monoclinic ZrO<sub>2</sub>, palladium at the zirconium position, M<sub>tot</sub> = 2 μ_B at q = +2, M<sub>tot</sub> = 1 μ_B at q = +1, metastable state at q = +1 | HISS (remark: the same atoms are lower as another defect; the host itself traps this carrier about as well; this method missed its lab check) | (+2/+1) defect level above the top of the valence band 0.94 eV | (+2/+1) defect level below the bottom of the conduction band 5.20 eV
amorphous oxide with a metal composition of In:Ga:Zn = 1:3:2, In atom (bonded to 4 O and 1 H; to 5 O without the defect; 1.96 Å from the defect) at interstitial H (charge -1; as H on metal; nearest metals Zn at 1.8 Å, In at 2.0 Å, Zn at 2.0 Å, Ga at 3.1 Å and Zn at 3.6 Å) | LAK on r²SCAN geometries (remark: such values missed their lab check, which had only other elements; a learned potential made the glass; usually not the lowest form at this charge; includes a lasting rearrangement of the glass) | quadrupole coupling constant C_Q of ¹¹⁵In 282 MHz